Computed values

Mo(CO)6 adsorbed on W(110), with half a layer of O in threefold hollows (2×1), coverage 0.88 per nm², intact | rev-vdW-DF2 (remark: not checked against measurements; at best metastable, as a reacted form is lower in r2SCAN+rVV10; a bond of the surface opens) | adsorption energy (negative if bound): -1.01 eV
non-crystalline SiO2 of normal mass density from a bond-switching simulation, one triplet O2 molecule, at one cell's bottleneck, in a ring of 7 Si and 7 O atoms, centred 2.36 Å from the nearest atom of the undisturbed glass, closest contact O to O 2.48 Å | rev-vdW-DF2 on r2SCAN+rVV10 geometries (remark: the same calculation in r2SCAN+rVV10 missed its lab check on average over such films; the glass is a bond-switching model; the search can miss sites where the gas takes an electron or reacts) | barrier to permeation (highest point of the easiest path through the glass, relative to the free gas): 0.81 eV | barrier to diffusion (highest point of the easiest path through the glass, relative to the lowest site): 1.07 eV